{"formula": "CrPd4Au4(110) surface", "sg": "I4/mmm", "case": "11.9 Å thin film", "xc": "MACE-MPA-0 (machine-learned potential)", "remark": "not the ground state", "surface formation energy [J m-2]": 0.99}
{"formula": "Ta5Co(010) surface", "sg": "Cmmm", "case": "13.3 Å thin film", "xc": "N12", "remark": "doubtful: it includes the strain energy of another functional's geometry", "surface formation energy [J m-2]": 2.79}
{"formula": "V5GaGe2", "sg": "I4/mcm", "case": "(101) surface, 10.6 Å film", "xc": "SOGGA", "remark": "doubtful: it includes the strain energy of another functional's geometry", "surface formation energy [J m-2]": 2.39}
{"formula": "SrSiAs2", "sg": "I-42d", "case": "(110) surface, 12.6 Å film", "xc": "PBEsol+D3(BJ)", "remark": "doubtful: it includes the strain energy of another functional's geometry", "surface formation energy [J m-2]": 0.89}